Simulation summary

Ba8Cu3Au3Zn2 [Fmm2] by AM05 (remark: doubtful: it includes the strain energy of another functional's geometry) => energy of mixing from Ba4Au3Zn and Ba4Cu3Zn in the Pmm2 structure -6.201 meV/atom
Ba8Cu5AuZn2 [Fmm2] by LDA (remark: doubtful: it includes the strain energy of another functional's geometry) => energy of mixing from Ba4Au3Zn and Ba4Cu3Zn in the Pmm2 structure 0.225 meV/atom